{"formula": "the reaction WO2* → WO* + O* on Si-terminated tetragonal WSi2(112) precovered with 12.1 O per nm²", "case": "1.24 nm² cell", "xc": "r2SCAN+rVV10//rev-vdW-DF2", "remark": "this method puts whole depositions too far uphill; the surface itself rearranges; the layer rearranges into a higher form than its reference, and a lower one may exist; an adsorbed state may be short-lived; may include a further rebuilding of the surface", "reaction energy (each species adsorbed separately) [eV]": 1.27}